DFT results

| compound | symmetry | system | method | remark | formation energy from the elements [eV/atom] | expt. |
|---|---|---|---|---|---|---|
| PbSi2Ge3 | No. 119 | - | SCAN | doubtful: it includes the strain energy of another functional's geometry | 0.17 | - |
| HfNb3O8 | No. 71 | - | PBE | - | -2.75 | - |
| ZrSiC2 | No. 156 | - | SevenNet-l3i5 (machine-learned potential) | - | -0.02 | - |
| In2GaAlS6 | No. 146 | R3 chemical order, 88% hetero-pairs | PET-OMAD-S (machine-learned potential) | - | -0.68 | - |
| IrCoAl2 | No. 4 | - | PBEsol | - | -0.62 | - |
| half-Heusler ThNiSn | - | - | PBEsol | - | -0.70 | - |
| WSiC2 | No. 156 | - | PBEsol | doubtful: it includes the strain energy of another functional's geometry | 0.31 | - |
| CuBiSCl2 | No. 63 | - | r²SCAN+D3(BJ) | - | -0.77 | - |
| CsRbI8 | Pc | - | PBE | - | -0.82 | - |
| Zr3Bi | No. 194 | - | r2SCAN | - | -0.23 | - |
| Ge2SnSiN4 | No. 82 | - | PBEsol | - | 0.15 | - |
| LaYTa2O8 | No. 5 | - | PBEsol | doubtful: it includes the strain energy of another functional's geometry | -3.33 | - |
| FePt2Ni5 | No. 123 | - | PET-OMat-S (machine-learned potential) | - | -0.12 | - |
| Ta10Ge3Si3 | No. 42 | - | PET-OMat-S (machine-learned potential) | - | -0.46 | - |
| AgCu3InBi | No. 187 | - | PET-MAD-S 1.6 (machine-learned potential) | - | 0.28 | - |
| AuMnSi | F-43m | - | PET-OMat-S (machine-learned potential) | - | 0.05 | - |
| Sc2O3 (scandium(III) oxide) | No. 160 | - | MACE-MPA-0 (machine-learned potential) | - | -3.57 | Sc2O3 (Ia-3): formation enthalpy -455.4 kcal/mol, or -3.95 eV/atom (298 K) |
| Mg3ZnO4 | No. 166 | - | PW91 | doubtful: it includes the strain energy of another functional's geometry | -2.46 | - |
| In3AlGaN2Sb3 | No. 8 | - | SevenNet-l3i5 (machine-learned potential) | doubtful: it relaxed to a cell whose proportions differ from the given one's by over 8% | 0.03 | - |
| Mg2CdPb | No. 25 | - | TPSS | doubtful: it includes the strain energy of another functional's geometry | -0.04 | - |
| LaScAl2O6 | No. 44 | - | r²SCAN+rVV10 | doubtful: it includes the strain energy of another functional's geometry | -3.64 | - |
| Ti3W3Al2C4 | P-3m1 | - | PET-MAD-S 1.6 (machine-learned potential) | - | -0.53 | - |
| Cu2OS | No. 166 | - | PBEsol | doubtful: it includes the strain energy of another functional's geometry | -0.27 | - |
| InNaO | No. 123 | - | SevenNet-l3i5 (machine-learned potential) | - | -0.89 | - |
| TiIr3O8 | Cmmm | - | SCAN | doubtful: it includes the strain energy of another functional's geometry | -1.51 | - |
| Li2CuAs | No. 225 | - | vdW-DF-cx | - | -0.30 | - |
| B2 ZrZn | - | - | PET-OMat-S (machine-learned potential) | - | -0.29 | - |
| MgZnTe2 | No. 156 | - | PET-OMat-S+D3(BJ) (machine-learned potential) | - | -0.58 | - |
| GeSi3O8 | Cmmm | - | PBE+D3(BJ) | - | -2.45 | - |
| SrMgI4 | No. 166 | - | MS2 | doubtful: it includes the strain energy of another functional's geometry | -1.37 | - |
| In4Te2SeS | No. 156 | P3m1 chemical order, 12% hetero-pairs | PBE+D3(BJ) | - | -0.37 | - |
| Ru2NiSi6 | No. 71 | - | PBE | - | -0.36 | - |